Computed values

HSE06+D3 gives C₆H₁₈BGaO [P2₁/c] an average electron effective mass of 0.87 mₑ.
r²SCAN gives SrCu3InTe4 [Ama2] an average electron effective mass of 0.49 mₑ.
SCAN gives BaO₆SrZr₂ [Amm2] an average electron effective mass of 0.52 mₑ.
LDA gives F₉GaSc₂ [P-3m1] (remark: doubtful) an average electron effective mass of 4.07 mₑ.